crystal  symmetry  theory  result
B2 LuIr  Pm-3m  r²SCAN  net transport spin polarization along the majority-spin direction 0.00 %; lowest plasma frequency ω_p along any direction 3.96 eV; largest principal plasma frequency 3.96 eV; electron mean free path–resistivity product λρ_0 19.8 10⁻¹⁶ Ω m²; resistivity times electron mean free path along the axis where the product is smallest 19.8 10⁻¹⁶ Ω m²; ρλ along the worst axis 19.8 10⁻¹⁶ Ω m²
InSn4  P6/mmm  r²SCAN  net transport spin polarization along the majority-spin direction 0.00 %; lowest plasma frequency ω_p along any direction 7.86 eV; largest principal plasma frequency 9.49 eV; electron mean free path–resistivity product λρ_0 8.9 10⁻¹⁶ Ω m²; resistivity times electron mean free path along the axis where the product is smallest 7.9 10⁻¹⁶ Ω m²; ρλ along the worst axis 12.0 10⁻¹⁶ Ω m²
Nb7O12F9  R3  r2SCAN+rVV10  net transport spin polarization along the majority-spin direction 0.00 %; square root of the Fermi-surface average of v_F² 1.82 10⁵ m/s; lowest plasma frequency ω_p along any direction 1.17 eV; electron mean free path–resistivity product λρ_0 65.7 10⁻¹⁶ Ω m²; resistivity times electron mean free path along the axis where the product is smallest 57.2 10⁻¹⁶ Ω m²; ρλ along the worst axis 71.0 10⁻¹⁶ Ω m²
W3O6(P2O7)  P-62m  r2SCAN+rVV10  net transport spin polarization along the majority-spin direction 0.00 %; square root of the Fermi-surface average of v_F² 6.19 10⁵ m/s; lowest plasma frequency ω_p along any direction 0.33 eV; electron mean free path–resistivity product λρ_0 42.1 10⁻¹⁶ Ω m²; resistivity times electron mean free path along the axis where the product is smallest 14.5 10⁻¹⁶ Ω m²; ρλ along the worst axis 864.1 10⁻¹⁶ Ω m²
Au3Sn4  R-3m  r²SCAN  net transport spin polarization along the majority-spin direction 0.00 %; lowest plasma frequency ω_p along any direction 5.37 eV; largest principal plasma frequency 6.61 eV; electron mean free path–resistivity product λρ_0 13.8 10⁻¹⁶ Ω m²; resistivity times electron mean free path along the axis where the product is smallest 12.3 10⁻¹⁶ Ω m²; ρλ along the worst axis 18.2 10⁻¹⁶ Ω m²
BiO2  Fm-3m  r²SCAN  net transport spin polarization along the majority-spin direction 0.00 %; lowest plasma frequency ω_p along any direction 3.49 eV; largest principal plasma frequency 3.49 eV; electron mean free path–resistivity product λρ_0 12.8 10⁻¹⁶ Ω m²; resistivity times electron mean free path along the axis where the product is smallest 12.8 10⁻¹⁶ Ω m²; ρλ along the worst axis 12.8 10⁻¹⁶ Ω m²
Sr2MgSbO6  Fm-3m  r²SCAN  net transport spin polarization along the majority-spin direction -100 %; lowest plasma frequency ω_p along any direction 1.94 eV; largest principal plasma frequency 1.94 eV; electron mean free path–resistivity product λρ_0 30.7 10⁻¹⁶ Ω m²; resistivity times electron mean free path along the axis where the product is smallest 30.7 10⁻¹⁶ Ω m²; ρλ along the worst axis 30.7 10⁻¹⁶ Ω m²
Au4Be2Bi  Cmcm  r²SCAN  net transport spin polarization along the majority-spin direction 0.00 %; lowest plasma frequency ω_p along any direction 4.79 eV; largest principal plasma frequency 6.49 eV; electron mean free path–resistivity product λρ_0 13.2 10⁻¹⁶ Ω m²; resistivity times electron mean free path along the axis where the product is smallest 11.3 10⁻¹⁶ Ω m²; ρλ along the worst axis 19.6 10⁻¹⁶ Ω m²
MgHgIn2  P4/mmm  r2SCAN+rVV10  net transport spin polarization along the majority-spin direction 0.00 %; square root of the Fermi-surface average of v_F² 13.95 10⁵ m/s; lowest plasma frequency ω_p along any direction 9.35 eV; electron mean free path–resistivity product λρ_0 8.0 10⁻¹⁶ Ω m²; resistivity times electron mean free path along the axis where the product is smallest 7.9 10⁻¹⁶ Ω m²; ρλ along the worst axis 8.3 10⁻¹⁶ Ω m²
HfPo  P4/nmm  r2SCAN+D4  net transport spin polarization along the majority-spin direction 12 %; square root of the Fermi-surface average of v_F² 2.64 10⁵ m/s; ħω_p,a 2.57 eV; plasma frequency for light polarized along b 2.57 eV; plasma frequency ω_p along c 1.80 eV; lowest plasma frequency ω_p along any direction 1.80 eV
NbNi4P16  C2/c  r2SCAN+rVV10  net transport spin polarization along the majority-spin direction 0.00 %; square root of the Fermi-surface average of v_F² 2.31 10⁵ m/s; lowest plasma frequency ω_p along any direction 1.24 eV; electron mean free path–resistivity product λρ_0 45.3 10⁻¹⁶ Ω m²; resistivity times electron mean free path along the axis where the product is smallest 33.4 10⁻¹⁶ Ω m²; ρλ along the worst axis 70.4 10⁻¹⁶ Ω m²